First-principles data

NbTaTi$_2$Ge$_2$ [No. 115], on the lattice of Sc2TaNbGe2 by HISS+SOC -> calculated bandgap energy 0.00 eV